1. Ca3Ru4Ge4 (space group I-43m), neutral Ge-on-Ca antisite, 44-atom cell, from the pure elements: N12 (remark: doubtful: it includes the strain energy of another functional's geometry) formation energy 1.88 eV
2. Ga4TeSe3 (space group Pmn21, orthorhombic): rVV10 calculated widest gap near the Fermi level 0.205 eV, calculated gap between filled and empty levels 0.205 eV
3. Ga5As4Sb (space group I-4, tetragonal), cadmium-for-gallium substitution (next to 4 As), 1 out of 20: r²SCAN lattice constant a 9.130 Å, lattice constant c 5.776 Å, mean distance from the doped site to its 4 nearest neighbours 2.603 Å, change in volume per atom 0.949 %
4. Zr10Ga3Bi3 (space group P-62m, hexagonal), neutral vacant gallium site, 32-atom host supercell, chemical potentials taken from the elemental phases: r²SCAN+SOC (remark: doubtful: it includes the strain energy of another functional's geometry) formation energy 3.83 eV
5. FePd2Pt2 (space group Cm): HSE12 net magnetic moment 1.02 μB per atom
6. AlB2-type CrB2(10-11) surface, 7.7 Å thick layer: PBEsol density of states within about 0.2 eV of the Fermi level 0.592 states/eV per atom, spin polarisation near the Fermi level -11.21 %, largest spin moment on one atom 0.297 μB
7. Fr3Bi (space group Fm-3m, cubic), tellurium-for-bismuth substitution, 1 out of 8: SOGGA11 (remark: doubtful: it includes the strain energy of another functional's geometry) substitution energy -1.03 eV
8. Nb2WS5Se (space group Cm, monoclinic): r²SCAN+D3(BJ) lattice constant a 5.731 Å, lattice constant b 9.901 Å, lattice constant c 6.406 Å